Calculated properties

| crystal | case | theory | remark | result |
|---|---|---|---|---|
| amorphous SiO2 with 4.1 OH per nm² | reaction O-H* + Hf(NMe2)4 → O-Hf(NMe2)3* + HNMe2 (Hf(NMe2)4 = tetrakis(dimethylamido)hafnium) at a full inhibitor layer of (dimethylamino)dimethyl(octyl)silane (bound by SiMe2(nOct)(NMe2) + H* → SiC10H23* + C2H7N; 2.8 per nm²), 1.45 nm² cell | r2SCAN+rVV10 | an unconfirmed saddle; one patch of a glass that a learned potential made; the slab has a lower form | reacting H···N separation at the transition state 1.02 Å; reacting Hf···O separation at the transition state 2.68 Å; reacting O···H separation at the transition state 2.13 Å; reacting Hf···N separation at the transition state 2.27 Å |
| pristine W(110) | reaction [C3H2N2]H* + Hf(NMe2)4 → [C3H2N2]Hf(NMe2)3* + HNMe2 (Hf(NMe2)4 = tetrakis(dimethylamido)hafnium) at a full inhibitor layer of imidazole (bound by imidazole → C3H3N2* + ½ H2; 6.1 per nm²), less one molecule per cell,, A = 1.48 nm² per cell | r2SCAN+rVV10 | - | min of the two reacting H-N distances at the TS 1.04 Å; d_long(H-N) of the reacting pairs at the TS 1.84 Å; min of the two reacting Hf-N distances at the TS 2.31 Å; d_long(Hf-N) of the reacting pairs at the TS 2.90 Å |